Computed values

[DFT-LDA] W3VS8 (space group Pmm2), +1.6% uniaxial strain along [100]: theoretical band-gap energy = 0.00 eV
[GFN1-xTB (tight binding)] zinc-blende AlP (space group F-43m): mean atomic volume = 21.5 A^3/atom
[SCAN] ZnCdNI (space group R3m, rhombohedral), on the lattice of MgZnNI: DOS within ~0.2 eV of E_F = 0.076 states/eV per atom
[HSE06@PBE] Zr₂MgO₅ (space group Cmcm, orthorhombic), -1.5% biaxial strain in the (001) plane: theoretical direct gap E_g,dir = 6.581 eV
[DFT-LDA] ordered Ga₀.₂₅Al₀.₇₅N (space group Pm, monoclinic), Pm order with 42% unlike pairs (remark: doubtful: it includes the strain energy of another functional's geometry): E − E(Pm order, 33% unlike pairs) = -0.528 meV atom⁻¹
[DFT (PBE)] ordered W₀.₅Mo₀.₅N (space group C2/c, monoclinic) (remark: doubtful: the cells may differ in a second way, such as a distortion that only some of them made, so their differences needn't come from the stated change): mean atomic volume = 10.1 A^3/atom
[HSE03] Si-I: theoretical band-gap energy = 1.04 eV [measured: band gap = 1.12 eV (cubic, 298 K)]
[PBE+U] Ba2Sr2Mn3O10 (space group I4/mmm): magnetic moment = 0.61 μ_B/atom
[PBEsol+D3] Ga3AlN4 (space group P3m1), +0.8% uniaxial strain along [0001]: directional harmonic mean hole mass ⟨1/m_h*⟩⁻¹ = 0.501 m0, strain energy = 0.779 meV atom⁻¹, uniaxial stress (+ tensile, − compressive) = 2.808 GPa
[DFT (PBE)] CuPt (space group P4/mmm, tetragonal), at 3 GPa (remark: without LO-TO splitting): top zone-centre optical mode = 229 1/cm
[rigid-ion Morse (force field)] TiZr₃Ba₄O₁₂ (space group P4/mmm, tetragonal): mean atomic volume = 14.3 A^3/atom
[DFT (PBEsol)] Fe₂Y (space group P6₃/mmc, hexagonal): lattice parameter a = 5.060 Å, cell parameter along the c axis = 8.217 Å, theoretical density = 7.312 g/cm³, average nearest-neighbor distance ⟨d_NN⟩ = 2.654 Å, shortest Y–neighbor distance in the first coordination shell = 2.959 Å, maximum distance from Y to its first-shell neighbors = 3.094 Å